First-principles data

transition-state theory on rev-vdW-DF2//r2SCAN+rVV10 run on W(110) (clean surface), reaction Mo(CO)6 → Mo(CO)6* (between the inhibitors) at a full inhibitor layer of isopropanol (bound by iPrOH → C3H7O* + ½ H2; 4.0 per nm²), 1.48 nm² cell, gas at 10 Pa (remark: not checked against measurements; from a constrained structure, not a true saddle; the inhibitors move aside, over an unknown barrier; the top may be a constrained point on the way into the layer; with estimated vibrations) finished: kB T² d ln k/dT for the reaction from the adsorbed state at 250 °C = 1.37 eV, log10 of the rate constant from the adsorbed state in s⁻¹ at 250 °C = -2.8, log10 of the back-reaction rate constant in s⁻¹ at 250 °C = -20.2, log10 of the fraction of impinging molecules that react at 250 °C = -17.1
transition-state theory on r2SCAN+rVV10 run on a-SiO₂ slab with 4.1 surface OH per nm², reaction O-H* + Ru(EtCp)(dmpd) → O-Ru(EtCp)* + Hdmpd (Ru(EtCp)(dmpd) = (2,4-dimethylpentadienyl)(ethylcyclopentadienyl)ruthenium) at a full inhibitor layer of bis(dimethylamino)dimethylsilane (bound by SiMe2(NMe2)2 + H* → SiC4H12N* + C2H7N; 2.1 per nm²), 1.45 nm² cell, gas at 10 Pa (remark: not checked against measurements; one patch of a glass that a learned potential made; the slab has a lower form; with estimated vibrations) finished: kB T² d ln k/dT for the reaction from the adsorbed state at 250 °C = 1.18 eV, log10(ν / s⁻¹) of the reaction out of the adsorbed state at 250 °C = 13.5, log10 of the rate constant from the adsorbed state in s⁻¹ at 250 °C = 2.1, log10 of the back-reaction rate constant in s⁻¹ at 250 °C = 11.0, Arrhenius activation energy of the gaseous product's desorption step, 250 °C = 1.41 eV, log₁₀ of the Arrhenius prefactor for desorption of the gaseous reaction product, in s⁻¹, at 250 °C = 19.6
transition-state theory on rev-vdW-DF2//r2SCAN+rVV10 run on H/Si(100)-(2×1) at one H per dimer atom, reaction [C4H9O3P]H* + Hf(NMe2)4 → [C4H9O3P]Hf(NMe2)3* + HNMe2 (Hf(NMe2)4 = tetrakis(dimethylamido)hafnium) at a full inhibitor layer of butylphosphonic acid (bound by BuPO3H2 + H* → PC4H10O3* + H2; 5.1 per nm²), 1.18 nm² cell, gas at 10 Pa (remark: not checked against measurements; from a constrained structure, not a true saddle; with estimated vibrations) finished: kB T² d ln k/dT for the reaction from the adsorbed state at 250 °C = 4.63 eV, log10 of the rate constant from the adsorbed state in s⁻¹ at 250 °C = -34.7, log10 of the fraction of impinging molecules that react at 250 °C = -47.9
transition-state theory on r2SCAN+rVV10 run on a-Si₃N₄ with 4.3 NH₂/nm² and 4.3 NH/nm², reaction [C5H7O2]* + WCl5 → Cl* + [C5H7O2]WCl4 at a full inhibitor layer of acetylacetone (enol) (bound by Hacac + NH2* → C5H7O2* + NH3; 3.4 per nm²), 1.16 nm² cell, gas at 10 Pa (remark: not checked against measurements; a higher saddle may lie on the way; from a constrained structure, not a true saddle; its edge-sharing tetrahedra may be unusually reactive; one patch of a glass that a learned potential made; the slab has a lower form; with estimated vibrations) finished: kB T² d ln k/dT for the reaction from the adsorbed state at 400 °C = 4.27 eV, log10(ν / s⁻¹) of the reaction out of the adsorbed state at 400 °C = 13.2, log10 of the rate constant from the adsorbed state in s⁻¹ at 400 °C = -18.7, log10 of the back-reaction rate constant in s⁻¹ at 400 °C = -5.4, log10 of the fraction of impinging molecules that react at 400 °C = -25.0